First-principles data

According to DD-r2SCAN + one-dimensional multiphonon theory with HSE06 coupling, Mo in an interstitial position (Mo(i)) in α-GaN (total spin moment of 0 μB in the +4 charge state and 1 μB in the +3 charge state, with a metastable structure in the +3 charge state) (remark: a lower electronic state was found; from an extrapolated curve; other routes probably dominate; such values missed their lab check badly, and real capture can be far faster) has a direct non-radiative multiphonon capture cross-section for electrons at 300 K, defect initially in charge state +4 of 1e-20 cm².
At the HISS + one-dimensional multiphonon theory with HSE06 coupling level, Ti in an interstitial position (Ti(i)) in monoclinic HfO2 (space group P21/c) (total spin moment of 0 μB in the 0 charge state and 1 μB in the -1 charge state) (remark: the spin is unsure; a lower electronic state was found; the carrier changes its orbital on the way; from an extrapolated curve; such values missed their lab check badly, and real capture can be far faster) shows a direct non-radiative multiphonon capture cross-section for electrons at 300 K, defect initially in charge state 0 of 2.7e-15 cm².
According to r2SCAN + one-dimensional multiphonon theory with HSE06 coupling, Cu at the Si position (Cu(Si)) in 4H-SiC (at a hexagonal (h) Si lattice site, total spin moment 2 μB in the +1 charge state and 3 μB in the 0 charge state) (remark: the spin is unsure; one charge would lose its carrier to a band; such values missed their lab check badly, and real capture can be far faster) has a hole trapping cross-section at 300 K, direct multiphonon mechanism, trap charge 0 before capture of 2.1e-15 cm².
At the HSE06 + one-dimensional multiphonon theory level, interstitial vanadium (V, which isn't a vacancy) in zinc-blende SiGe (space group F-43m) (an ordered alloy, net spin 2 μB at charge +1 and 1 μB at charge 0, in a metastable form at charge +1) (remark: a lower electronic state was found; the spin is unsure; the carrier changes its orbital on the way; from an extrapolated curve; near or past the s-wave limit, so it only shows fast capture; such values missed their lab check badly, and real capture can be far faster) shows a direct non-radiative multiphonon capture cross-section for electrons at 300 K, defect initially in charge state +1 of 2e-13 cm², a direct non-radiative multiphonon capture cross-section for electrons at 150 K, defect initially in charge state +1 of 3.5e-13 cm², a direct non-radiative multiphonon capture cross-section for electrons at 450 K, defect initially in charge state +1 of 1.4e-13 cm², an electron capture coefficient C_n at 300 K by direct multiphonon capture, initial charge state +1 of 4.2e-06 cm³/s and an E_a of the electron capture cross section around 300 K, defect initially in charge state +1 of -0.02 eV.
According to DD-r2SCAN + one-dimensional multiphonon theory with HSE06 coupling, W at the Ga position (W(Ga)) in InGaZnO4 (space group P2/m) (ordered-cation model, N↑ − N↓ equivalent to 0 μB at q = +3 and 1 μB at q = +2) (remark: from an extrapolated curve; other routes probably dominate; such values missed their lab check badly, and real capture can be far faster) has a direct non-radiative multiphonon capture cross-section for electrons at 300 K, defect initially in charge state +3 of 8.3e-16 cm².
At the HSE06 + one-dimensional multiphonon theory level, C on N's site in β-Si3N4 (space group P63/m) (on the N site with 3 Si neighbours at a mean 1.73 Å, net spin 0 μB at charge +1 and 1 μB at charge 0) (remark: one vibration describes it poorly; such values missed their lab check badly, and real capture can be far faster) shows a hole trapping cross-section at 300 K, direct multiphonon mechanism, trap charge 0 before capture of 3.9e-14 cm², a hole trapping cross-section at 150 K, direct multiphonon mechanism, trap charge 0 before capture of 5.8e-14 cm², a hole trapping cross-section at 450 K, direct multiphonon mechanism, trap charge 0 before capture of 3e-14 cm², a C_p (300 K, direct multiphonon capture, defect charge q = 0 before capture) of 4.5e-07 cm³/s and an activation energy of the hole capture cross section near 300 K for charge state 0 of -0.02 eV.
At the HISS + one-dimensional multiphonon theory with HSE06 coupling level, Tc in an interstitial position (Tc(i)) in diamond cubic Si (space group Fd-3m) (total spin moment of 1 μB in the 0 charge state and 2 μB in the -1 charge state) (remark: other routes probably dominate; such values missed their lab check badly, and real capture can be far faster) shows a direct non-radiative multiphonon capture cross-section for electrons at 300 K, defect initially in charge state 0 of 4.7e-18 cm².
At the r2SCAN + one-dimensional multiphonon theory with HSE06 coupling level, Os at the Si position (Os(Si)) in α-quartz SiO2 (total spin moment of 0 μB in the 0 charge state and 1 μB in the -1 charge state, with a metastable structure in the -1 charge state) (remark: the spin is unsure; a lower electronic state was found; the carrier changes its orbital on the way; a real capture probably passes through an excited state; from an extrapolated curve; depends on where the coupling is taken; such values missed their lab check badly, and real capture can be far faster) shows a direct non-radiative multiphonon capture cross-section for electrons at 300 K, defect initially in charge state 0 of 4.3e-17 cm².